r2SCAN predicts that Ba₂Pd₄Ge₃As (space group P4̄m2, #115) has a formation energy per atom of -0.72 eV per atom.

HSE06 gives Ca2BrCl3 (space group C2/m) a calculated E_gap of 6.34 eV.